Q: What does DFT-PBEsol give for tetragonal SnRu2Mg2 (P4/mbm)?
A: The density of states within about 0.2 eV of the Fermi energy is 0.894 states/eV per atom, the G_H is 41.62 GPa, the Young's modulus E in the Hill approximation is 110.4 GPa, the stiffness matrix element C11 is 206.1 GPa, the stiffness matrix element C12 is 146.5 GPa and the stiffness matrix element C13 is 69.16 GPa.

Q: What does DFT-r2SCAN give for the (10-10) facet of trigonal CuPd2Pt3 (P-3m1) (9.4 Å thin film)?
A: The density of states within about 0.2 eV of the Fermi energy is 1.457 states/eV per atom.

Q: What does DFT-r2SCAN give for the (100) surface of LaRhGa (P4/nmm) (10.7 Å film)?
A: The density of states within about 0.2 eV of the Fermi energy is 0.792 states/eV per atom.

Q: What does DFT-HSE06 give for the (10-10) facet of hexagonal Al3MnZr3Si2 (P-62m) (11.4 Å thin film)?
A: The density of states within about 0.2 eV of the Fermi energy is 0.280 states/eV per atom.

Task: estimate the DFT-r2SCAN result for CrCo2 (Cmcm).
Answer: density of states within about 0.2 eV of the Fermi energy 1.062 states/eV per atom, G_H 150.3 GPa, Young's modulus E in the Hill approximation 384.8 GPa, Hill-averaged Poisson ratio 0.280, longitudinal wave speed c_L in a polycrystal 7.339 km/s and transverse acoustic velocity v_T in polycrystalline form 4.057 km/s

Task: estimate the MS-PBEl result for the (11-20) facet of trigonal Cu2YLaSi2 (P-3m1) (8.3 Å thin film) (remark: doubtful: the cells may differ in a second way, such as a distortion that only some of them made, so their differences needn't come from the stated change).
Answer: density of states within about 0.2 eV of the Fermi energy 0.363 states/eV per atom

Q: What does HLE17 give for the (110) surface of Ga8Sn (I4/mmm) (6.1 Å film) (remark: doubtful)?
A: The density of states within about 0.2 eV of the Fermi energy is 0.412 states/eV per atom.

Task: estimate the DFT (LDA) result for a nanosheet of orthorhombic SnZrSe4 (Imm2) (layer count 2).
Answer: density of states within about 0.2 eV of the Fermi energy 0.237 states/eV per atom